{"compound": "I2Na4O(100) surface", "space_group": "I4/mmm, No. 139", "system": "4.6 Å film", "method": "MS-PBEl", "remark": "doubtful: it includes the strain energy of another functional's geometry", "surface energy γ [J/m²]": 0.20}
{"compound": "chalcopyrite silver gallium sulfide", "measured": "a = 5.755, c = 10.28 Å (chalcopyrite, 298 K)", "method": "HSE", "lattice parameter a [Å]": 5.771, "c [Å]": 10.46}
{"compound": "quadruple perovskite Cu3Fe4O12Sr", "space_group": "Im-3, No. 204", "system": "substitutional Mn on the Cu site, 1 in 6", "method": "r²SCAN", "remark": "doubtful", "substitution energy E_sub [eV]": -3.43}
{"compound": "MgMnGe", "system": "(100) film, about 8 Å thick, with Zn for the outermost Mg", "method": "GGA-PBEsol", "electron work function [eV]": 4.38}
{"compound": "Co2FeMnNi8", "space_group": "P-31m, No. 162", "method": "HSE12s", "mean atomic volume [Å³ per atom]": 12.7}
{"compound": "HfZrNb2N4", "space_group": "P3m1", "method": "GGA-PBEsol", "C33 [GPa]": 572.8, "C44 [GPa]": 142.4, "νH": 0.266, "polycrystalline P-wave velocity [km s⁻¹]": 7.375, "transverse sound velocity vt of the polycrystalline aggregate [km s⁻¹]": 4.162, "θD from the mean sound velocity [K]": 620.0}
{"compound": "NbRh3Co3Al", "space_group": "Amm2", "method": "HSE", "calculated Eg [eV]": 0.00}
{"compound": "AsIn3N2", "space_group": "P3m1, No. 156", "system": "substitutional Ga on the In site (site 1 of 6), 1 in 18", "method": "r²SCAN", "substitution energy E_sub [eV]": -0.94}
{"compound": "CuSc3(010) surface", "space_group": "Pnma, No. 62", "system": "13.0 Å film", "method": "GGA-PBEsol", "electron work function [eV]": 3.17}
{"compound": "GeMn2SiY", "space_group": "I4mm, No. 107", "method": "HSE", "magnetic moment [μ_B/atom]": 1.40}
{"compound": "La4Mn2Ni3Pt3Si8", "space_group": "C2, No. 5", "method": "HSE", "calculated Eg [eV]": 0.00}
{"compound": "In2PSb", "space_group": "P-1, No. 2", "method": "r2SCAN+D4+SOC", "density of states within about 0.4 eV of the Fermi energy [states/eV per atom]": 0.288}